DFT results

1. atomic O adsorbed on Ge(100)-(2×1), with one H on each dimer atom, coverage 0.78 per nm², reacted: OH (with H from the surface, on Ge): RPBE-D3//r2SCAN+rVV10 (remark: not checked against measurements; other products may be lower) reactive adsorption energy from the gas (negative if exothermic) -5.23 eV
2. SiHMe3 adsorbed on bare Pt(111), coverage 0.94 per nm², reacted: split into SiC3H9 (on Pt) and H (on Pt), 1 Si-H bond opened: vdW-DF2 (remark: the same calculation in r2SCAN+rVV10 missed its lab check; other products may be lower) reactive adsorption energy from the gas (negative if exothermic) -1.31 eV
3. benzaldehyde adsorbed on α-cristobalite SiO2(101) with 2.4 OSiMe3 and 2.4 OH per nm², coverage 0.61 per nm², reacted: C8H9O (with CH3 from the surface, on Si): ωB97M-V//r2SCAN+rVV10 (remark: not checked against measurements; one of several forms of this termination; other products may be lower) reactive adsorption energy from the gas (negative if exothermic) -2.19 eV
4. SiMeCl3 adsorbed on bare Mo(110), coverage 0.89 per nm², reacted: split into SiCH3 (on Mo) and 3 × Cl (on Mo), 3 Si-Cl bonds opened: rev-vdW-DF2 (remark: the same calculation in r2SCAN+rVV10 missed its lab check; other products may be lower) reactive adsorption energy from the gas (negative if exothermic) -5.31 eV
5. Sn(NMe2)4 adsorbed on bare W(110), coverage 0.88 per nm², reacted: split into SnC4H12N2 (on W) and 2 × C2H6N (on W), 2 Sn-N bonds opened: vdW-DF2 (remark: the same calculation in r2SCAN+rVV10 missed its lab check; other products may be lower) reactive adsorption energy from the gas (negative if exothermic) -4.49 eV
6. HCHO/β-Si3N4(0001) with 6.0 NH2 and 6.0 NH per nm², coverage 0.67 per nm², reacted: CH4NO (with NH2 from the surface, on Si): HSE06-D3//r2SCAN+rVV10 (remark: not checked against measurements; other products may be lower) reactive adsorption energy from the gas (negative if exothermic) -1.31 eV
7. 3-hexyne adsorbed on Si(100)-(2×1), with one H on each dimer atom, coverage 0.85 per nm², reacted: 2 of its C on 1 Si, inserted into a surface bond, and in the surface 1 Si-Si bond opened: RPBE-D3//r2SCAN+rVV10 (remark: not checked against measurements; other products may be lower) reactive adsorption energy from the gas (negative if exothermic) -1.65 eV
8. ZnEt2 adsorbed on bare Si0.5Ge0.5(100), with buckled dimers (p(2×2)), coverage 0.82 per nm², reacted: split into ZnC2H5 (on Ge) and C2H5 (on Si), 1 Zn-C bond opened: HSE06-D3//r2SCAN+rVV10 (remark: the same calculation in r2SCAN+rVV10 missed its lab check; one random arrangement of the alloy; other products may be lower) reactive adsorption energy from the gas (negative if exothermic) -2.98 eV
9. hexafluoroacetylacetone (enol) adsorbed on amorphous HfO2 with 6.7 OH per nm², coverage 0.84 per nm², reacted: split into C5HO2F6 (on Hf) and H (on O), 1 O-H bond opened: ωB97M-V//r2SCAN+rVV10 (remark: not checked against measurements; one small patch, and a learned potential made the glass; other products may be lower) reactive adsorption energy from the gas (negative if exothermic) -1.82 eV
10. XeF2/C54-TiSi2(001), clean surface, coverage 0.64 per nm², reacted: split into Xe (on Ti) and 2 × F (on Ti), 2 Xe-F bonds opened: rev-vdW-DF2 (remark: not checked against measurements; the thin slab distorts; the surface is metastable, as it has a lower form) reactive adsorption energy from the gas (negative if exothermic) -8.24 eV
11. HF on an initially clean (110) surface of RuAl, coverage 1.00 per nm², reacted: split into F (on Al and Ru) and H (on Ru), 1 F-H bond opened: vdW-DF2 (remark: the same calculation in r2SCAN+rVV10 missed its lab check; other products may be lower) reactive adsorption energy from the gas (negative if exothermic) -1.53 eV
12. HF at the clean hexagonal La2O3(0001) surface, coverage 0.83 per nm², reacted: split into F (on La) and H (on O), 1 F-H bond opened: r2SCAN+rVV10 (remark: not checked against measurements) reactive adsorption energy from the gas (negative if exothermic) -1.63 eV